Computed values

Q: What does PBE give for TiMoN2 (space group P-3m1)?
A: The mean Fermi speed is 3.586 10⁵ m/s.

Q: What does r²SCAN give for Mn3PtN (space group P-4m2)?
A: The magnetic moment is 0.00 μB per atom.

Q: What does PBE give for GaAlN2 (space group R3m) (on the lattice of InAlN2)?
A: The elastic stiffness c33 is 214.4 GPa, the elastic stiffness c44 is 79.66 GPa, the νH is 0.091, the longitudinal sound velocity vl (polycrystalline) is 7.187 km s⁻¹, the polycrystalline shear wave velocity is 4.820 km s⁻¹ and the elastic-constant Debye temperature TD is 662.5 K.

Task: estimate the MACE-MPA-0 (machine-learned potential) result for 312 MAX phase Ti3C2Ge (-1.5% (0001) biaxial strain) (remark: without LO-TO splitting).
Answer: maximum zone-center phonon frequency (no LO-TO splitting) 692 cm-1
Experiment gives unstrained Ti3C2Ge (P63/mmc) a highest zone-centre phonon of 664 cm⁻¹ (highest Raman-active mode, A1g, Raman spectroscopy).

Q: What does HSE06@PBE give for aluminum arsenide (shear strain of +3% between the [001] and [110] directions)?
A: The computed min. direct gap is 2.392 eV.
In experiments on unstrained AlAs (cubic, F-43m), the smallest direct gap is 2.95 eV.

Q: What does PBE give for BAlN2 (space group C2)?
A: The computed min. direct gap is 2.647 eV.

Q: What does r²SCAN give for an atomically thin sheet of Zr2N2ClBr?
A: The computed min. direct gap is 2.404 eV.

Task: estimate the rSCAN result for In4GaAlAs6 (space group Cm).
Answer: direction-averaged hole mass mh (harmonic mean) 0.077 m₀

Q: What does rVV10 give for GeSe (space group P63mc)?
A: The ΔE relative to Pnma is 124.9 meV per atom.

Task: estimate the r²SCAN result for SnSi2Ge3 (space group P3m1) (under 3 GPa pressure) (remark: doubtful: the gap is so narrow that the bands may be crossed or inverted).
Answer: computed min. direct gap 0.193 eV

Task: estimate the PET-OMat-S+D3(BJ) (machine-learned potential) result for B3As3N8 (space group Pm) (remark: without LO-TO splitting).
Answer: maximum zone-center phonon frequency (no LO-TO splitting) 1230 cm-1

Task: estimate the r²SCAN result for TiSnS4 (space group I-4) (remark: without LO-TO splitting).
Answer: maximum zone-center phonon frequency (no LO-TO splitting) 418 cm-1